- hexagonal gallium nitride, N-Fe pair (Nᵢ–Fe_Ga), charge 0, spin 2, about Cs symmetry, nucleus: Ga with 4 N at 1.94 to 1.96 Å, 3.16 Å from the atom with the most spin, mean of 2 alike: r2SCAN on HSE06 geometries quadrupole coupling eQVzz/h of ⁶⁹Ga -4.50 MHz, net spin on the atom (in its Voronoi cell) 0.010 electrons